cubic Cu in Fm3̄m, close-packed step with a triangular microfacet (type B) between (111) terraces, unreconstructed monatomic step, vicinal (331) surface, terrace width 5.1 Å, Cu atom with coordination number 9 (cutoff 3.03 Å) by PBEsol -> atomic shift from the bulk-truncated position perpendicular to the vicinal plane (positive toward the vacuum) -0.02 Å, mean signed deviation of bond lengths from their bulk values -0.6 %, ε_d − E_F (occupied states only) -2.57 eV
amorphous SiO2 with 4.1 OH per nm², reaction O-H* + Ru(tmm)(CO)3 → O-Ru(CO)3(tmm·H)* (Ru(tmm)(CO)3 = tricarbonyl(trimethylenemethane)ruthenium) at a full inhibitor layer of HCOOH (bound by HCOOH + OH* → CHO2* + H2O; 4.1 per nm²), less one molecule per cell,, 1.45 nm² cell by r2SCAN+rVV10 (remark: one patch of a glass that a learned potential made; the slab has a lower form) -> TS bond length of the reacting H–C pair 1.26 Å, TS bond length of the reacting Ru–O pair 3.48 Å, TS bond length of the reacting O–H pair 1.58 Å, TS bond length of the reacting Ru–C pair 2.42 Å
amorphous ternary oxide containing indium and zinc in a mole ratio of 1 to 2, O atom (bonded to 4 Zn; 3.38 Å from the defect) at an O vacancy (charge 0; the missing O was bonded to 1 In and 3 Zn; nearest metals In at 1.3 Å, Zn at 1.7 Å, Zn at 2.4 Å, Zn at 2.6 Å and Zn at 3.5 Å) by r2SCAN (remark: such values missed their lab check; a learned potential made the glass) -> ¹⁷O quadrupolar coupling constant C_Q 2.75 MHz, η_Q 0.84
an isolated pair of neutral Rb and Ba atoms, lowest electronic state found, relative to the separate atoms by scalar-relativistic LDA (remark: not checked against measurements) -> pair interaction energy at an interatomic distance of 3.75 Å -0.141 eV, pair interaction energy at an interatomic distance of 4 Å -0.274 eV
a 6-layer stack of MoS2 in AbA BcB AbA BcB AbA BcB stacking, sites lettered from the bottom, anions in capitals by r2SCAN+rVV10 -> a (constrained to the monolayer lattice constant a_ML) 3.171 Å, electrostatic potential difference (vacuum above minus vacuum below) -53.9 mV, vertical 2D polarization (up is positive) -0.477 pC/m
a-InGaZnO (In:Ga:Zn = 1:1:2), Zn atom (bonded to 4 O; 3.42 Å from the defect) at interstitial H (charge +1; as a hydroxyl; nearest metals Ga at 2.3 Å, Zn at 2.4 Å, Zn at 2.5 Å, Zn at 2.6 Å and In at 3.1 Å) by r2SCAN (remark: not checked against measurements; a learned potential made the glass; without the cell's charged background, about 0.2 eV higher per unit of positive charge; with the core hole its sign may differ) -> Zn 1s binding energy shift without final-state effects, relative to the Zn average in the defect-free film 0.29 eV, initial-state chemical shift of the Zn 1s XPS binding energy from the same atom's defect-free value 0.11 eV
bare TiN(100), ordered monolayer of the phosphonic acid C6H7O3P (R-PO(OH)2 → RPO3* + H2, R = phenyl) by rev-vdW-DF2 (remark: this kind of calculation missed its lab check) -> grafting density giving the lowest per-molecule energy (of 3.2, 3.74 and 4.48) 3.20 molecules/nm²
MoF₆ adsorbed on the (0001) face of β-Si₃N₄ carrying 6.0 × 10¹⁴ cm⁻² NH₂ and 6.0 × 10¹⁴ cm⁻² NH, molecular adsorption, coverage 0.67 nm⁻² by r2SCAN+rVV10 (remark: the gap nearly closes, so it's sensitive to the cell and method; at best metastable, as a reacted form is lower in r2SCAN+rVV10) -> deformation energy of the substrate 0.53 eV, molecular deformation energy on adsorption 1.11 eV, interaction energy of the deformed adsorbate and surface -2.73 eV, E_ads,nl (nonlocal dispersion part of the adsorption energy) -0.34 eV